{"formula": "CuRh6Mg", "sg": "C2/m, #12", "xc": "r2SCAN meta-GGA", "formation energy [eV/atom]": -0.10}
{"formula": "ordered Ba0.5Sr0.5Au2", "sg": "Immm, #71", "xc": "r2SCAN meta-GGA", "formation energy [eV/atom]": -0.80}
{"formula": "NpKRb2F8", "sg": "I-4m2, #119", "xc": "r2SCAN meta-GGA", "formation energy [eV/atom]": -3.39}
{"formula": "Fe2Rb4S5", "sg": "P-1, #2", "xc": "r²SCAN+rVV10", "formation energy [eV/atom]": -1.14}
{"formula": "IrFe5", "sg": "Cmmm, #65", "xc": "r2SCAN meta-GGA", "formation energy [eV/atom]": -0.12}
{"formula": "KNaCoCl4", "sg": "P21/m", "xc": "r²SCAN+U+rVV10", "formation energy [eV/atom]": -1.67}
{"formula": "Cs2AgNdI6", "sg": "P-3m1", "xc": "r²SCAN+rVV10", "formation energy [eV/atom]": -1.46}
{"formula": "HfK2Cl8", "sg": "C2/m, #12", "xc": "r²SCAN+rVV10", "formation energy [eV/atom]": -1.88}
{"formula": "Mn2Pd3Sb", "sg": "P-3m1", "xc": "r2SCAN meta-GGA", "formation energy [eV/atom]": -0.46}
{"formula": "PbCd2CoF8", "sg": "P2/m", "xc": "r²SCAN+U", "formation energy [eV/atom]": -2.44}
{"formula": "TaLiCs2Se4", "sg": "Fddd, #70", "xc": "r²SCAN+rVV10", "formation energy [eV/atom]": -1.33}
{"formula": "Ga3CuRh4", "sg": "R-3m, #166", "xc": "r2SCAN meta-GGA", "formation energy [eV/atom]": -0.63}
{"formula": "Zn5Pd4Nb", "sg": "P4/mmm, #123", "xc": "r2SCAN meta-GGA", "formation energy [eV/atom]": -0.48}
{"formula": "Hf3Ti", "sg": "Pmm2", "xc": "r2SCAN meta-GGA", "formation energy [eV/atom]": 0.04}
{"formula": "CrY3S6", "sg": "Pnnm, #58", "xc": "r2SCAN meta-GGA", "formation energy [eV/atom]": -2.06}
{"formula": "Mg23La6C", "sg": "Fm-3m, #225", "xc": "r2SCAN meta-GGA", "formation energy [eV/atom]": -0.14}
{"formula": "NbFe4Zn", "sg": "F-43m", "xc": "r2SCAN meta-GGA", "formation energy [eV/atom]": 0.00}
{"formula": "BiSn2In4", "sg": "R-3m, #166", "xc": "r2SCAN meta-GGA", "formation energy [eV/atom]": 0.11}
{"formula": "C10H10N4", "sg": "P-1, #2", "xc": "r²SCAN+rVV10", "formation energy [eV/atom]": -0.05}
{"formula": "C6H4F2", "sg": "P21/c, #14", "xc": "r²SCAN+rVV10", "formation energy [eV/atom]": -0.36}
{"formula": "MnBaNa2F6", "sg": "R3, #146", "xc": "r²SCAN+U", "formation energy [eV/atom]": -3.28}
{"formula": "RhLuSr3O6", "sg": "R-3c, #167", "xc": "r2SCAN meta-GGA", "formation energy [eV/atom]": -2.83}
{"formula": "Hg2SiTe4", "sg": "I-42m, #121", "xc": "r²SCAN+rVV10", "formation energy [eV/atom]": -0.13}
{"formula": "PdNi2Co3", "sg": "C2/m, #12", "xc": "r2SCAN meta-GGA", "formation energy [eV/atom]": 0.04}